Computed values

When the gas-phase protolysis WH2Cp2 + HCl → WHCp2Cl + H2 is calculated with ωB97X-D3(BJ), the reaction entropy at 298 K and 1 bar is -22.7 J/(mol K) and the zero-point contribution to the reaction enthalpy is -6.7 kJ/mol. When an In atom (neighbours O at 2.05, 2.12, 2.17 and 2.20 Å; nearest metal Zn at 2.93 Å; 2.05 Å from the defect) at an O vacancy (charge +1; the missing O was bonded to 1 In and 2 Zn; nearest metals Zn at 1.9 Å, Zn at 1.9 Å, In at 2.1 Å, Zn at 3.3 Å and Zn at 3.4 Å) in amorphous In-Zn oxide (In:Zn = 1:2) is calculated with HSE06 on r²SCAN geometries (remark: a learned potential made the glass; this form is never the stable one in HSE06), the net s spin on the atom (in its PAW sphere) is 0.027 electrons, the net p spin on the atom (in its PAW sphere) is 0.025 electrons and the net d spin on the atom (in its PAW sphere) is 0.013 electrons. We ran r²SCAN+rVV10 on polar orthorhombic Pca2₁ HfO2 with La on an Hf site paired with a vacant O site at the 180° domain wall on (010) (for a complex in the +1 charge state at (0, 0, 0) and (0.25, -0.25, -0.25) of the nonpolar parent cell, one per 53 Å² of wall, 3-fold oxygen site, tetragonal distortion unreversed, polar layers in registry) (remark: the defect changes its form as the wall passes) and found that its shortest bond of La (in its preferred domain) is 2.26 Å and its Bader charge of La (in its preferred domain) is 2.11 e. When an O atom (bonded to 3 Al at 1.75 to 1.88 Å; 3.6 Å into the amorphous Al2O3 from the electrode's outer plane) in a stack of amorphous Al2O3 between TiN(001) electrodes with 5.2 more O per nm² is calculated with LAK ΔSCF on r²SCAN geometries (remark: atoms' shifts narrowly missed their lab check; one small model of the interface; the stack has a lower, rebuilt form; the shift's zero is unsure by a few tenths of an eV), the core-level O 1s binding-energy shift (relative to the mean line 3 to 5.5 Å from the metal in the amorphous Al2O3) is -0.77 eV.